First-principles data

Sc3InAl2N6 (P3m1) by r2SCAN+SOC → average electron effective mass 0.46 mₑ
cubic NaBaBi intermetallic (F$\bar{4}$3m, #216) by MS2 → average electron effective mass 0.17 mₑ
monoclinic scandium orthoniobate (C2/c, #15) by GGA-PBEsol → average electron effective mass 1.40 mₑ
orthorhombic copper indium gallium oxide (Cu$_{2}$InGaO$_{4}$) (Pmma, #51) by GGA-PBEsol → average electron effective mass 0.47 mₑ